Simulation summary

formula; symmetry; theory; formation energy [eV per atom]
RbWO3; P63/mmc; r2SCAN+rVV10; -2.21
La11Se12S4; P-4; DFT (PBEsol); -2.09
CuMg3AlTe5; P3m1; r2SCAN+rVV10; -0.70
Sr4Zr3O10; Pbca; DFT (r2SCAN); -3.52